Simulation summary

Nb-Pd-Au compound NbPd₂Au₂ in C2/m, no. 12 by r²SCAN -> G 72.5 GPa, modulus of elasticity in tension 194 GPa, lateral contraction ratio ν 0.34, density 14.4 g/cm^3, K 196 GPa, universal anisotropic index 0.70
magnesium iridium germanide Mg₂Ir₂Ge in P4/mbm, no. 127 by r²SCAN -> average Bader volume per Mg atom 5.9 Å³, average Bader volume per Ir atom 27.5 Å³, average Bader volume per Ge atom 17.2 Å³
SrMnOS in Cmc21 by r²SCAN -> me*[100] 0.57 m_0, effective mass of electrons along the crystallographic c axis 1.3 m_0, electron effective mass me* along the b direction 1.5 m_0
Rh6Ir2Zn in C2/m by r²SCAN -> imaginary part of the dielectric constant due to interband transitions at 3 eV 17, imaginary part of the dielectric constant due to interband transitions at 5 eV 5.0
CuAuGa in P42/mmc by r²SCAN -> real dielectric function ε1(633 nm) -11, imaginary part of the relative permittivity at 633 nm 24
cesium technetium iodide Cs₂TcI₆ in Fm3̄m, no. 225 by r2SCAN + spin-orbit coupling -> magneto-crystalline anisotropy energy density K_MCA -0.087 MJ/m³, MAE -0.20 meV per magnetic atom
Mg-Cu-Ga compound MgCu₈Ga₃ in P3m1, no. 156 by r²SCAN -> C_abs/V of a small sphere in water (400–700 nm) 14 μm²/μm³, C_abs/V of a small sphere in water (700–1350 nm) 2.9 μm²/μm³
Sc2ZrZn in Imm2 by r²SCAN -> Sc 3d partial density of states at the Fermi level per eV per Sc atom 0.92, Zr 4d partial density of states at the Fermi level per eV per Zr atom 1.34, Zn 3d partial density of states at the Fermi level per eV per Zn atom 0.020